{"formula": "GaAl3PAs3", "sg": "Cm", "case": "cell parameters taken from GaAl3PSb3", "xc": "r2SCAN meta-GGA", "remark": "without LO-TO splitting", "ω_max(Γ) [1/cm]": 329}
{"formula": "BaHfAs2O8", "sg": "C2/m", "xc": "r2SCAN meta-GGA", "remark": "without LO-TO splitting", "ω_max(Γ) [1/cm]": 960}
{"formula": "L12 titanium trialuminide", "xc": "PET-MAD-S 1.6 (machine-learned potential)", "remark": "without LO-TO splitting", "ω_max(Γ) [1/cm]": 361}
{"formula": "TiNbSn2As2", "sg": "P4mm", "xc": "DFT (PBEsol)", "remark": "without LO-TO splitting", "ω_max(Γ) [1/cm]": 282}
{"formula": "Zn3Se2Te", "sg": "Imm2", "xc": "DFT (PBEsol)", "remark": "without LO-TO splitting", "ω_max(Γ) [1/cm]": 219}
{"formula": "Bi4Se3O4", "sg": "Amm2", "xc": "DFT (PBEsol)", "remark": "without LO-TO splitting", "ω_max(Γ) [1/cm]": 406}
{"formula": "ordered Mo0.25W0.75O3", "sg": "Pm", "case": "(001) in-plane biaxial strain of +1.6%, no out-of-plane cell relaxation", "xc": "DFT (PBEsol)", "remark": "without LO-TO splitting", "ω_max(Γ) [1/cm]": 992}
{"formula": "RhPd3Zn4", "sg": "P4/mmm", "xc": "r2SCAN meta-GGA", "remark": "without LO-TO splitting", "ω_max(Γ) [1/cm]": 235}